First-principles data

## Au1 Co1 Na2 O4 (Amm2), (010) face, 9.0 Å thick layer
r2SCAN+rVV10 results
remark: not the ground state
VBM depth below vacuum: 4.25 eV

## Re2 S1 Se1 Te2 (P-1), 2D sheet, N = 3 layers
DFT-LDA results
VBM depth below vacuum: 5.07 eV

## Ca1 F6 Ti1 (Fm-3m), (001) face, 4.1 Å thick layer
HISS results
VBM depth below vacuum: 11.47 eV

## Ca3 N2 (C2/m), (100) face, 19.4 Å thick layer
HSE12s results
VBM depth below vacuum: 2.84 eV

## Cd2ZnSe3 (Cmc21), (110) surface, 12.3 Å film
DFT (PBEsol) results
VBM depth below vacuum: 5.73 eV

## Ca2 O3 Zn1 (Immm), (010) face, 14.0 Å thick layer
vdW-DF3-opt2 results
VBM depth below vacuum: 4.54 eV

## In2PSb (Cm), (010) surface, 6.6 Å film
DFT (PBEsol) results
VBM depth below vacuum: 4.91 eV

## As1 Na1 Sr1 (F-43m), (110) face, 15.1 Å thick layer
r2SCAN meta-GGA results
VBM depth below vacuum: 3.67 eV

## As1 O3 Sb1 (P21/c), 2D sheet, N = 3 layers
r2SCAN+D3(BJ) results
VBM depth below vacuum: 6.01 eV

## Ca2 I6 Mn1, Br replacing I (Br_I) in a sheet, 1 out of 24
vdW-DF-C09 results
VBM depth below vacuum: 6.10 eV

## F2 O6 P2 Te1 (P-3), 2D sheet, N = 2 layers
r2SCAN+rVV10 results
VBM depth below vacuum: 7.52 eV

## GeBiGaTe4 (C2/m), sheet, 2 layers
DFT-LDA results
VBM depth below vacuum: 4.79 eV

## ordered InTe0.5Se0.5 (P-3m1), 2D sheet, 1-layer
r2SCAN+rVV10 results
remark: doubtful
VBM depth below vacuum: 5.67 eV

## B3 N2 P1 (I-4m2), (100) face, 6.9 Å thick layer
rev-vdW-DF2 results
VBM depth below vacuum: 4.76 eV

## Cd2 S2 Te1 Zn1 (P3m1), (11-20) face, 4.1 Å thick layer
HSE03+SOC results
VBM depth below vacuum: 6.20 eV

## Se1 Te1 Zr1 (P63mc), 2D sheet, N = 5 layers
r2SCAN meta-GGA results
VBM depth below vacuum: 5.00 eV

## P1 Pd1 S1 (P213), (001) face, 11.6 Å thick layer
DFT-LDA results
VBM depth below vacuum: 5.36 eV

## Cu2 Si1 Te3 (Cc), (010) face, 12.5 Å thick layer
r2SCAN meta-GGA results
VBM depth below vacuum: 5.03 eV

## ULa2O6 (P-3m1), (11-20) surface, 5.9 Å film
HISS+SOC results
VBM depth below vacuum: 6.83 eV

## Cl3 Cr1, 2D sheet
SOGGA results
VBM depth below vacuum: 6.34 eV

## Cd2 Hg2 Mg1 Te5 (Imm2), (100) face, 9.2 Å thick layer
HSE12s results
VBM depth below vacuum: 5.73 eV

## Bi1 Cu1 Se3 Sr1 (P21/m), (010) face, 8.2 Å thick layer
optB88-vdW results
VBM depth below vacuum: 4.69 eV

## Ag1 Au1 Cs2 Te2 (P-6m2), (11-20) face, 9.5 Å thick layer
HSE12 results
VBM depth below vacuum: 4.68 eV

## TiCl2 (Fmm2), sheet, 3 layers
rev-vdW-DF2 results
VBM depth below vacuum: 4.45 eV

## Mo1 Se6 V1 W1, 2D sheet
r2SCAN+rVV10 results
VBM depth below vacuum: 5.57 eV

## Na2LiRhH6 (Fm-3m), (110) surface, 10.2 Å film
DFT-LDA results
VBM depth below vacuum: 5.63 eV

## Ag1 Cl1 (R3m), (11-20) face, 10.4 Å thick layer
DFT (PBEsol) results
VBM depth below vacuum: 6.39 eV
measured: Ag1 Cl1 (Fm-3m): ionisation energy = 7.55 eV (UPS)

## O4 Sn3 (Pbam), (100) face, 10.9 Å thick layer
DFT (PBEsol) results
VBM depth below vacuum: 5.33 eV

## Ag3 Br1 I2 (Imm2), (100) face, 11.3 Å thick layer
TASK results
VBM depth below vacuum: 6.12 eV

## Pt1 Se4 Te1, 2D sheet
HSEsol results
VBM depth below vacuum: 5.55 eV

## RbMnO4 (Pnma), (001) surface, 11.4 Å film
optPBE-vdW results
VBM depth below vacuum: 7.56 eV

## Bi1 K1 O2 (C2/c), (100) face, 9.6 Å thick layer
DFT-LDA results
VBM depth below vacuum: 5.50 eV